Computed values

At the r2SCAN+D3(BJ) level, Ba2SrCaTa2O9 (P-3m1) shows a formation energy of -3.37 eV per atom.